DFT results

[r2SCAN+U] A-site-ordered perovskite AgCu3V4O12: crystallographic density Dx = 6.00 g cm⁻³, signed distance to the hull of all other phases (positive above) = 62 meV/atom, DOS at the Fermi level = 0.07 per eV per atom
[r2SCAN+rVV10] Y4AuTe3 (R-3m): bulk modulus = 66 GPa
[r²SCAN] orthorhombic KBePO4 (Pna21): crystallographic density Dx = 2.72 g cm⁻³, signed distance to the hull of all other phases (positive above) = -85 meV/atom, cohesive energy per atom = 5.47 eV per atom
[r2SCAN+rVV10 with independent particles and HSE06's gap] monoclinic CuSbS3 (P21/c): spread in the absorption edge across light polarizations = 0.32 eV, independent-particle electronic dielectric constant = 9.36, absorption coefficient at 589 nm = 3.95 per μm